Calculated properties

At the DFT-HSE06 level, wurtzite AlN with Si on 12.5% of the cation sites and compensating vacancies on 4.17% of the cation sites (stress-free, one quasi-random Al40Si6N48 cell) (remark: the same calculation in r2SCAN+rVV10 missed its lab check) shows an electromechanical coupling kt² of 7.2 %.
At the DFT-PBEsol level, wurtzite GaN doped with 16.7% Sc on the cation sites ((0001) film at +2% biaxial strain, one quasi-random Ga40Sc8N48 cell) (remark: not checked against measurements) shows an electromechanical coupling kt² of 8.3 %.
According to DFT-r2SCAN, wurtzite Al0.75Sc0.25N doped with 16.7% Ga on the cation sites ((0001) film at -1% biaxial strain, one quasi-random Al28Sc12Ga8N48 cell) (remark: the same calculation in r2SCAN+rVV10 missed its lab check) has an electromechanical coupling kt² of 8.7 %.
According to DFT-PBEsol, wurtzite BeO doped with 8.33% Mg on the cation sites (stress-free, one quasi-random Be44Mg4O48 cell) (remark: not checked against measurements) has an electromechanical coupling kt² of 2.0 %.
At the r2SCAN+rVV10 level, wurtzite ZnO with Mg on 16.7% of the cation sites ((0001) film at +3% biaxial strain, one quasi-random Zn40Mg8O48 cell) (remark: not checked against measurements) shows an electromechanical coupling kt² of 24.8 %.
According to DFT-r2SCAN, Mg/Si co-substituted wurtzite GaN with cation-site fractions of 16.7% Mg and 16.7% Si (stress-free, one quasi-random Ga32Mg8Si8N48 cell) (remark: not checked against measurements) has an electromechanical coupling kt² of 2.1 %.
At the DFT (LDA) level, Zn/Ge co-substituted wurtzite GaN with cation-site fractions of 8.33% Zn and 8.33% Ge (stress-free, one quasi-random Ga40Zn4Ge4N48 cell) (remark: not checked against measurements) shows an electromechanical coupling kt² of 1.6 %.
At the DFT-r2SCAN level, wurtzite GaN ((0001) film at +2% biaxial strain) (remark: not checked against measurements) shows an electromechanical coupling kt² of 2.6 %.
At the DFT-HSE06 level, wurtzite AlN doped with 16.7% Lu on the cation sites (stress-free, one quasi-random Al40Lu8N48 cell) (remark: the same calculation in r2SCAN+rVV10 missed its lab check) shows an electromechanical coupling kt² of 11.4 %.
At the DFT-PBEsol level, Zn/Hf co-substituted wurtzite AlN with cation-site fractions of 8.33% Zn and 8.33% Hf (stress-free, one quasi-random Al40Zn4Hf4N48 cell) (remark: the same calculation in r2SCAN+rVV10 missed its lab check) shows an electromechanical coupling kt² of 9.7 %.
At the DFT-HSE06 level, Zr-doped wurtzite Al0.75Sc0.25N with Zr on 6.25% of cation sites and charge-compensating vacancies on 2.08% of cation sites (stress-free, one quasi-random Al32Sc12Zr3N48 cell) (remark: the same calculation in r2SCAN+rVV10 missed its lab check) shows an electromechanical coupling kt² of 21.0 %.
According to DFT (LDA), wurtzite AlN with In on 16.7% of the cation sites ((0001) film at -3% biaxial strain, one quasi-random Al40In8N48 cell) (remark: the same calculation in r2SCAN+rVV10 missed its lab check) has an electromechanical coupling kt² of 2.6 %.